First-principles data

## InGaZnO4 (IGZO) (P2/m), H_i–Li_Zn complex, Ga and Zn ordered in rows, charge 0, atom: O with 1 H at 1.00 Å, 1 Ga at 1.91 Å, 1 Zn at 2.03 Å and 1 Li at 2.08 Å, 1.0 Å from the defect
HSE06 ΔSCF on r2SCAN geometries results
remark: such values missed their lab check
core-level O 1s binding-energy shift (relative to the same site in the perfect crystal): 1.38 eV
core-level O 1s binding-energy shift (relative to the mean over O's sites in the perfect crystal): 1.44 eV